Sb$_{4}$As$_{2}$SeS$_{2}$ (space group C2/m) by DFT (LDA) (remark: doubtful: it includes the strain energy of another functional's geometry) → energy of mixing from Sb4As2Se3 and Sb4As2S3 in the C2/m structure 6.934 meV/atom